Computed values

According to r²SCAN+rVV10, polar orthorhombic ZrO2 (space group 29) with cation-site Mg at 3.12% and compensating O vacancies on 1.56% of the O sublattice (film orientation (001), biaxial strain -1%, one Zr31MgO63 SQS, switching path: uniform, polar ↔ spacer layer swap) has an average anion displacement relative to the cations of 0.558 angstrom and an effective anion charge averaged over the switching path of -2.01 e.

According to RPBE//rev-vdW-DF2, the reaction CH3CHCH2* → CH2CHCH2* + H* on Al/Rh-terminated RhAl(110) (remark: not checked against measurements) has a reaction energy for separately adsorbed reactants and products of 0.07 eV.

At the r2SCAN meta-GGA level, a Ga atom (bonded to 4 O; 3.60 Å from the defect) at an O vacancy holding one H (charge -1; as H on metal; the missing O was bonded to 3 In and 1 Ga; nearest metals In at 2.0 Å, Ga at 2.1 Å, In at 2.2 Å, In at 2.4 Å and Ga at 3.2 Å) in amorphous In-Ga mixed oxide with a molar In-to-Ga ratio of 1:1 (remark: not checked against measurements; a learned potential made the glass; it may ionize in a larger cell; metals trap two of the electrons, and in HSE06 such forms are almost never as stable as charge +1; without the cell's charged background, about 0.2 eV higher per unit of positive charge; with the core hole its sign may differ) shows an initial-state Ga 1s core-level shift (CLS) from the mean Ga binding energy in the defect-free film of 0.05 eV and an initial-state ΔBE(Ga 1s) vs. the same atom without the defect of -0.07 eV.

According to r2SCAN meta-GGA, an O atom (bonded to 2 In and 2 Zn; 2.78 Å from the defect) at an O vacancy holding one H (charge -1; as H on metal; the missing O was bonded to 2 In and 2 Zn; nearest metals In at 1.3 Å, In at 1.7 Å, In at 2.8 Å, Zn at 3.8 Å and Ga at 3.8 Å) in amorphous In-Ga-Zn oxide (In:Ga:Zn = 3:1:2) (remark: not checked against measurements; a learned potential made the glass; metals trap two of the electrons, and in HSE06 such forms are almost never as stable as charge +1; without the cell's charged background, about 0.2 eV higher per unit of positive charge; with the core hole its sign may differ) has an initial-state O 1s core-level shift (CLS) from the mean O binding energy in the defect-free film of -0.09 eV and an initial-state ΔBE(O 1s) vs. the same atom without the defect of 0.04 eV.

At the scalar-relativistic MP2 level, a pair of neutral B and La atoms in vacuum (lowest electronic state found, relative to the separated-atom limit) (remark: not checked against measurements) shows an energy relative to the separated atoms at R = 0.45 Å of 807.6 eV, an energy relative to the separated atoms at R = 0.6 Å of 347.2 eV, an energy relative to the separated atoms at R = 0.7 Å of 211.1 eV, an energy relative to the separated atoms at R = 0.8 Å of 134.3 eV, an energy relative to the separated atoms at R = 0.9 Å of 87.06 eV and an energy relative to the separated atoms at R = 1 Å of 55.75 eV.

According to r2SCAN meta-GGA, the Σ13 (320)[001] symmetric tilt grain boundary in diamond-cubic Si (remark: not checked against measurements) has a grain boundary energy of 0.652 J/m² and an excess volume per unit area of 0.00 angstrom.

At the r²SCAN ΔSCF level, an In atom (neighbours O at 2.15, 2.18, 2.20, 2.20, 2.28 and 2.32 Å; nearest metal In at 3.18 Å; 3.63 Å from the defect) at interstitial H (charge +1; as a hydroxyl; nearest metals In at 2.5 Å, In at 2.6 Å, In at 2.6 Å, In at 2.9 Å and In at 3.1 Å) in amorphous phase of In-Ga-Zn-O with 10:1:1 cation stoichiometry (remark: not checked against measurements; a learned potential made the glass; without the cell's charged background, about 0.2 eV higher per unit of positive charge) shows an In 3d core-level binding energy shift relative to the In average in the defect-free film of -0.09 eV.

According to DFT (PBEsol), Au3Zn (Cmce) (r2SCAN structure, axes c < b < a) has a product of bulk resistivity and electron mean free path for current along a, with constant mean free path of 23.3 ×10⁻¹⁶ Ω m², a ρ₀λ product along b (constant mean free path approximation) of 17.9 ×10⁻¹⁶ Ω m², a resistivity–mean free path product for transport along c, constant-λ approximation of 18.9 ×10⁻¹⁶ Ω m² and a ρλ product (constant mean free path, from the direction-averaged conductivity) of 19.8 ×10⁻¹⁶ Ω m².

According to DFT (PBEsol), tetragonal (P42/nmc) Hf0.5Zr0.5O2 with Ga on 6.25% of the cation sites and compensating vacancies on 1.56% of the O sites (clamped to the polar phase's (111) plane at -3% biaxial strain, in its own lowest orientation, one quasi-random Hf15Zr15Ga2O63 cell) (remark: the same calculation in r2SCAN+rVV10 missed its lab check; the tetragonal cell is distorted, and is tetragonal only on average) has an energy relative to the antipolar Pbca film of -46.5 meV per formula unit.

According to CCSD(T)//ωB97X-D3(BJ), the gas-phase dissociation SbH2Ph → SbHPh + H (remark: not checked against measurements) has an energy required to break the bond at T = 0 K of 2.71 eV.

At the r2SCAN meta-GGA level, a Zn atom (bonded to 4 O at 1.88 to 1.96 Å) in amorphous phase of In-Ga-Zn-O with 1:4:1 cation stoichiometry (defect-free, melt-quenched sample 1) (remark: such values missed their lab check; a learned potential made the glass) shows a ⁶⁷Zn quadrupolar coupling constant C_Q of -15.1 MHz and a quadrupolar asymmetry of 0.84.

At the DD-r²SCAN level, Co(In) in bixbyite In2O3 (lowest-energy structure taken separately for each charge) (remark: the supercell may bias an open shell's anisotropy; not checked against measurements) shows a lowest principal value of the defect elastic dipole, q = -1, Fermi energy at the valence-band maximum (expansion positive) of -4.0 eV, a middle eigenvalue of the elastic dipole tensor, charge state -1, EF at the valence band maximum (positive for lattice expansion) of -3.6 eV and a P1 in the -1 charge state for EF = Ev (elastic dipole principal values ordered P1 ≥ P2 ≥ P3, positive for dilatation of the crystal) of -3.5 eV.

According to HSE06 on r²SCAN geometries, a Zn atom (bonded to 3 O; to 4 O without the defect; 1.45 Å from the defect) at an O vacancy (charge 0; the missing O was bonded to 1 In, 1 Ga and 2 Zn; nearest metals Ga at 1.4 Å, Zn at 1.4 Å, In at 2.5 Å, Zn at 2.7 Å and Zn at 3.4 Å) in amorphous phase of In-Ga-Zn-O with 1:3:2 cation stoichiometry (remark: such values missed their lab check; a learned potential made the glass) has a ⁶⁷Zn quadrupolar coupling constant C_Q of 12.7 MHz.

According to r²SCAN on r²SCAN+rVV10 geometries, an O atom (in C4H12NO3Si; bonded to H and O; accepting 2 H bonds from O, donating an H bond to O) of the adsorbed product of the step O-SiMe2(NMe2)* + O3 → O-SiMe2(NMeCH2-OOOH)* (earlier: SiMe2(NMe2)2 binds at O-H and loses NMe2 as HNMe2) on SiO2(101) (α-cristobalite, single SiOH: 4.9 nm⁻²) (0.61 nm⁻² coverage) (remark: the product may have lower forms) has a net Bader charge of the oxygen atom in the ground state of -0.66 e.

At the r2SCAN meta-GGA level, cerium-doped HfO2, monoclinic P21/c polymorph, 3.12% cation-site doping (stress-free, Hf31CeO64 SQS supercell, one configuration) shows a smallest pseudocubic lattice constant of 5.129 angstrom, a median of the three pseudocubic lattice parameters of 5.192 angstrom and a longest edge of the pseudocubic cell of 5.308 angstrom.

According to r²SCAN-D4//ωB97X-D3(BJ), the product complex of the gas-phase reaction MoOCl4 + Si(OSiH3)3 → MoOCl3 + SiCl(OSiH3)3 (doublet; second reactant: a molecular model of an E′ centre, which is a threefold Si with an unpaired electron; surface modeled: silica) (remark: not checked against measurements) has a ΔH_298 with respect to the isolated reactants of -290.6 kJ/mol.

According to PBE0-D3(BJ)/SMD//B3LYP-D4, the aqueous reaction NH2OH + Si(OH)(OSiH3)3 → Si(OH)(ONH2)(OSiH3)2 + SiH3(OH) (undissociated molecules at 1 mol/L in pure water, no explicit solvent) (remark: checked against only a few measurements) has a ΔG at 25 °C of 19.5 kJ/mol.

At the rev-vdW-DF2 level, an interstitial O atom beneath the Ru(10-10) surface (areal oxygen concentration 1.4 nm⁻², lowest-energy configuration with the atom in the first 2.15 Å below the surface) (remark: this method missed its lab check on pure metals) shows an O absorption energy relative to H2O(g) − H2(g) (negative if exothermic) of 3.20 eV and an energy with respect to surface-adsorbed O of 3.68 eV.

At the DFT (PBEsol) level, Rh-site Ti impurity at the edge dislocation (b = 1/2⟨110⟩) in Rh (Fm-3m) (b = 1/2⟨110⟩, line direction ⟨112⟩, slip plane (111), defect spacing of 9.3 Å along the line) (remark: the same calculation in r2SCAN missed its lab check in other metals) shows a binding energy to the dislocation (positive = attractive) of 0.31 eV.

According to harmonic transition-state theory on optB88-vdW//rev-vdW-DF2, the reaction IrO(Cp)* → IrO* + (Cp)* on Ir(111) (remark: the same calculation in rev-vdW-DF2 missed its lab check on barriers) has a log10 k_fwd (s⁻¹) at 200 °C of 7.4, a log10 k_fwd (s⁻¹) at 300 °C of 8.4, a log10 k_fwd (s⁻¹) at 400 °C of 9.1 and a 300 °C reverse rate constant per site at unit coverages, log10(k/s⁻¹) of 3.1.

According to r²SCAN + spin-orbit coupling + Boltzmann transport with a constant mean free path, LiLuSn (P63mc) (r²SCAN geometry) (remark: not checked against measurements) has an orbital contribution to the transverse MR ratio (3-axis avg., B·λ = 100 T·nm) of 12 %, an orbital contribution to the transverse MR ratio (3-axis avg., B·λ = 1000 T·nm) of 270 %, an orbital Δρ/ρ (B ∥ I, three-axis average, Bℓ = 100 T nm) of 6.0 % and an orbital Δρ/ρ (B ∥ I, three-axis average, Bℓ = 1000 T nm) of 59 %.

At the PBEsol (partly with r²SCAN force constants) + T-matrix and Boltzmann transport level, Sr(Ga) in zinc-blende AsGa (charge state -1, off-center Sr, free-carrier scattering neglected, defect concentration 1×10²⁰ cm⁻³) (remark: the same calculation in r2SCAN missed its lab check on dopants that give free carriers; the defect's scattering is probably a little low; from a small supercell, whose images affect the defect strongly; rough, as an atom is too loosely held to be harmonic) shows a κ_lat at 300 K with boundary scattering (L = 20 nm) of 4.33 W m⁻¹ K⁻¹, a κ_lat at 300 K with boundary scattering (L = 100 nm) of 7.17 W m⁻¹ K⁻¹ and a κ_lat at 300 K with boundary scattering (L = 1000 nm) of 9.75 W m⁻¹ K⁻¹.

According to DFT (PBEsol), tetragonal (P42/nmc) ZrO2 with Sb on 18.8% of the cation sites and compensating vacancies on 4.69% of the O sites (stress-free, one quasi-random Zr26Sb6O61 cell) (remark: not checked against measurements; the tetragonal cell is distorted, and is tetragonal only on average) has a smallest pseudocubic lattice constant of 5.128 angstrom, a median of the three pseudocubic lattice parameters of 5.135 angstrom and a longest edge of the pseudocubic cell of 5.223 angstrom.

At the DFT-LDA level, Sc-doped AlN in the planar-constrained layered hexagonal phase (50% cation substitution, dopants sequentially filling neighboring (0001) planes) (Al24Sc24N48 cell at its equilibrium lattice parameters) (remark: the same calculation in HSE06 missed its lab check) shows a calculated E_gap (counting any defect levels) of 1.77 eV.

At the r²SCAN ΔSCF on r²SCAN+rVV10 geometries level, a surface O atom (bonded to 2 Al; 4.9 Å below the adsorbate-free surface's top heavy atom) beside reacted W(NtBu)2(NMe2)2 (turned into C12H31N4W (with H from the slab, on O)) on amorphous Al2O3 with 7.2 OH per nm² (coverage 0.45 per nm²) (remark: its lab check passed, but had no case like this; one small patch, and a learned potential made the glass; the surface is metastable, as it has a lower form; other products may be lower) shows a BE(O 1s) relative to E_vac of the surface prior to adsorption (single-line experimental calibration) of 534.60 eV, an O 1s core-level shift with respect to the substrate line of -1.43 eV, an O 1s CLS in the initial-state approximation, relative to the substrate peak of -1.31 eV and an O 1s XPS shift due to final-state effects, measured from the substrate's own peak of -0.12 eV.

According to HSE06+rVV10 on r²SCAN+rVV10 geometries, Cs single atom on defective free-standing graphene with one C vacancy (remark: not checked against measurements) has a penetration barrier through the sheet from the landing site of 11.13 eV.

According to r²SCAN + Boltzmann transport, Mo/Si-terminated A15 Mo3Si(100) with a flat, clean surface ((1×1) surface cell) (remark: this method missed its lab check on pure metals) has a diffuse scattering fraction 1 - p (0 for specular scattering) of 0.117, a surface-scattering contribution to the resistivity–thickness product per surface, thick-film limit, averaged over current directions of 2.33 μΩ cm nm, a size-effect resistivity increase × thickness for one surface (thick film, J ∥ lower-ρ axis of an orthogonal in-plane pair) of 2.22 μΩ cm nm, an excess resistivity–thickness product per surface of a thick film for transport along the more resistive of two orthogonal surface directions of 2.43 μΩ cm nm, an unrelaxed 1 − p, with p the Fuchs specularity parameter (0 for specular reflection) of 0.122 and a (ρ_film − ρ0)·t/2 for a thick film with two identical, totally diffuse surfaces of 19.95 μΩ cm nm.

At the rev-vdW-DF2 level, Al(acac) adsorbed on Al/Co-terminated CoAl(110) (acac: acetylacetonate) shows a q_ads (Bader) of 0.94 e, a change in work function due to adsorption of one adsorbate per 0.91 nm² of -1.58 eV and an ω_max of the adsorbate (harmonic) of 3119 1/cm.

According to r²SCAN+rVV10, CH3 adsorbed on bare C54-TiSi2(001) (coverage 0.64 per nm², intact) (remark: the thin slab distorts; the surface is metastable, as it has a lower form) has a closest bonding distance of adsorbate C to surface Si of 1.95 angstrom and a maximum adsorption-induced C–H bond length change of 0.038 angstrom.

According to r²SCAN + Boltzmann transport with a constant mean free path, La3Pd4Zn4 (Immm) (r2SCAN structure, axes a < b < c) (remark: not checked against measurements) has an orbital contribution to the transverse MR ratio (3-axis avg., B·λ = 100 T·nm) of 3.6 %, an orbital contribution to the transverse MR ratio (3-axis avg., B·λ = 1000 T·nm) of 79 %, an orbital Δρ/ρ (B ∥ I, three-axis average, Bℓ = 100 T nm) of 1.7 % and an orbital Δρ/ρ (B ∥ I, three-axis average, Bℓ = 1000 T nm) of 23 %.

According to rev-vdW-DF2, an adlayer of atomic H on Al/Cu-terminated θ-CuAl2(101) (supercell area of 1.41 nm²) (remark: not checked against measurements; the surface itself rearranges; lies above a mixture of thinner and denser layers in rev-vdW-DF2) has a mean formation energy per adsorbate at 10.7 per nm², against H2(g) of -0.08 eV and a mean formation energy per adsorbate at 12.8 per nm², against H2(g) of -0.09 eV.

At the r²SCAN with HSE06 band edges level, Si(i) in O3W (P21/c) (under the most favourable growth conditions for the dopant, Δμ_Si = -4.45 eV relative to the elemental phase) (remark: a lower state may be missing; not checked against measurements) shows a ΔEf(q = +4) with the Fermi energy at the VBM of -8.37 eV and a defect formation energy with EF halfway between the VBM and CBM of -2.16 eV.